dissociation of adsorbed SiH2Cl2 into SiHCl2* and H* on Si-terminated Mo3Si(110) bearing 3.7 PF3 per nm², 1.35 nm² cell by harmonic transition-state theory on optB88-vdW//rev-vdW-DF2 (remark: the same calculation in rev-vdW-DF2 missed its lab check on clean surfaces' barriers; the layer rearranges into a higher form than its reference, and a lower one may exist) -> log10 of the reverse rate constant in s⁻¹ at 300 °C, per site at unit coverages 9.3, base-10 logarithm of the reaction probability per incident gas molecule at 300 °C, if not blocked by the layer -0.1
(100) surface of HfF4, top Hf atom (originally bonded to 6 F) carrying 2 THF, 1.52 nm² cell by r2SCAN+rVV10 -> Bader partial charge on the hafnium atom 2.92 e, total Bader charge of the ligands 0.23 e, Δz(Hf), outward positive 0.18 Å, bond length from the Hf atom to its nearest bonded surface atom 2.06 Å, number of remaining Hf–surface bonds 5
HfO2 in Pca21, In on Hf's site, charge -2, spin 1/2, about C1 symmetry, nucleus: O with 3 Hf at 2.09 to 2.20 Å and 1 In at 2.41 Å, 2.41 Å from the atom with the most spin by HSE06 (remark: this charge is never the stable one; the electron may be partly the host's own) -> principal component of A(¹⁷O) with the smallest absolute value -38.1 MHz, ¹⁷O principal hyperfine coupling constant (middle by magnitude) -38.2 MHz, ¹⁷O principal hyperfine coupling constant (largest in magnitude) -47.2 MHz, core spin-polarisation contribution to A_iso(¹⁷O) 1.53 MHz
amorphous In-Ga-Zn oxide (In:Ga:Zn = 10:1:1), O atom (bonded to 3 In and 1 Ga at 2.01 to 2.38 Å), defect-free, quenched sample 7 by r2SCAN (remark: such values missed their lab check; a learned potential made the glass) -> oxygen-17 quadrupolar coupling C_Q -2.74 MHz, electric field gradient asymmetry parameter 0.21
the reaction CH3OH* → CH3O* + H* on Mo(321) precovered with 2.7 CH2CHCH2 per nm², 1.11 nm² cell by rev-vdW-DF2 (remark: not checked against measurements; the layer rearranges into a higher form than its reference, and a lower one may exist) -> reaction energy relative to isolated adsorbed species, without coadsorbate interactions -1.75 eV
amorphous oxide of In and Zn in the atomic ratio 2:1, O atom (bonded to 3 In and 1 Zn; 3.09 Å from the defect) at an O vacancy (charge +2; the missing O was bonded to 3 In; nearest metals In at 1.9 Å, In at 2.2 Å, In at 2.5 Å, In at 3.0 Å and In at 3.2 Å) by HSE06 on r2SCAN geometries (remark: such values missed their lab check; a learned potential made the glass; the sign means little, as η is near 1) -> oxygen-17 quadrupolar coupling C_Q 3.41 MHz
VN in P-6m2, In migration by the interstitial mechanism by RPBE on r2SCAN geometries (remark: not checked against measurements) -> activation energy for migration within the (001) plane 1.86 eV, migration barrier in all three dimensions 2.40 eV, solution energy at the highest saddle point, relative to bulk In 16.95 eV
low-density amorphous InGaZnO4 (5.53 g/cm³), Zn atom (bonded to 4 O; 3.39 Å from the defect) at interstitial H (charge -1; as H on metal; nearest metals Ga at 1.5 Å, Ga at 2.7 Å, Ga at 2.8 Å, Ga at 3.2 Å and Zn at 3.3 Å) by r2SCAN (remark: such values missed their lab check; a learned potential made the glass; usually not the lowest form at this charge; includes a lasting rearrangement of the glass) -> ⁶⁷Zn quadrupolar coupling constant C_Q -23.7 MHz, electric field gradient asymmetry parameter 0.47